| Crystal | Symmetry | Functional | Remark | Result |
|---|---|---|---|---|
| SrPdPtSn₂ | I4̄m2 | DFT (r2SCAN) | - | width of the hyperbolic frequency range 0.00 eV; interband ε2 averaged over 800–2500 nm 20 |
| HfTiGe | I4/mmm | DFT (r2SCAN) | metallic, and in good metals electrons carry most of the heat | bulk-to-shear modulus ratio 1.76; compressional wave velocity 5.10 km s⁻¹; shear-wave speed cs 2.90 km s⁻¹; average elastic wave velocity vm 3.22 km s⁻¹; θ_Debye 368 K; minimum lattice thermal conductivity κ_min 0.89 W/(m·K) |
| MgV2Pt9 | P4/mmm | DFT (r2SCAN) | - | calculated VBM–CBM gap 0.00 eV |
| C₂₈H₃₀MnN₆O₈S₂ | P1̄ | r²SCAN+rVV10 | - | local magnetic moment on Mn 4.18 μ_B |
| Y₂RuAlC | P4/mmm | DFT (r2SCAN) | - | calculated VBM–CBM gap 0.00 eV |
| Sc3Zr | P63/mmc | DFT (r2SCAN) | - | calculated VBM–CBM gap 0.00 eV |
| MgTi₃C | Pm3̄m | DFT (r2SCAN) | - | stiffness coefficient c11 299 GPa; stiffness coefficient c12 60.0 GPa; stiffness coefficient c44 97.8 GPa |
| C14H20Se4 | P21/c | r²SCAN+rVV10 | - | average partial charge on carbon by Bader partitioning -0.15 e; average partial charge on hydrogen by Bader partitioning 0.02 e; average partial charge on selenium by Bader partitioning 0.41 e |